DFT results

[r2SCAN on r2SCAN+rVV10 geometries] Hf2Si2O5N2 in non-crystalline form, reaction Si-O + NH3 → Si-NH2 + H-O of one molecule with one Si-O bond, reacting bond Si–O, d = 1.59 Å, one site picked for a low TS, attacked Si: 3 O, 1 N neighbours, leaving O: 1 Si, 1 Hf neighbours at 132° to the bond (remark: not checked against measurements; a learned potential made the glass; other bonds change too; the search is unsure in glasses with a metal): energy of the molecule beside the bond before it reacts (relative to the free gas and the empty glass) = -1.14 eV